First-principles data

r2SCAN+rVV10 gives the etch step Cl2(g) → Cl (on a further Si and a further Si) + Cl (on a further Si), with the surface's Si-Si parted (the first reaction of Cl2 near the Si-Si back bond of (*Si)SiCl3; once the site has reacted with 2 HCl) on Si(100)-(2×1), with one H on each dimer atom (1.18 nm² cell) a Cl-Cl distance at the transition state (a bond that the reaction breaks) of 2.29 Å and a lower bound on the transition state's imaginary frequency of 94 cm-1. r2SCAN+rVV10 gives the etch step Cl2(g) → Cl (on 1 As) + Cl (on 1 Ga) (Cl2 breaking its Cl-Cl bond) on bare GaAs(110) (1.35 nm² cell) a Cl-Cl distance at the transition state (a bond that the reaction breaks) of 2.41 Å and a lower bound on the transition state's imaginary frequency of 62 cm-1. r2SCAN+rVV10 predicts that the etch step Cl2(g) → Cl (held as an anion, near the surface but with no covalent bond to it) + Cl (on the site's own Si and its neighbour Ge), with the surface's Si-Ge (the named bond) parted (the first reaction of Cl2 near the Si-Ge dimer bond of (*Ge)(*GeCl)(*Si)SiCl) on Si0.5Ge0.5(100)-(2×1) with one Cl per dimer atom (1.22 nm² cell) (remark: one random arrangement of the alloy) has a Cl-Cl distance at the transition state (a bond that the reaction breaks) of 2.12 Å and a lower bound on the transition state's imaginary frequency of 81 cm-1. r2SCAN+rVV10 gives the etch step Cl2(g) → 2 Cl (each on 1 Ir) (Cl2 breaking its Cl-Cl bond) on bare (110) facet of IrO2 (1.20 nm² cell) (remark: the saddle may be that of another motion) a Cl-Cl distance at the transition state (a bond that the reaction breaks) of 2.20 Å and a lower bound on the transition state's imaginary frequency of 31 cm-1.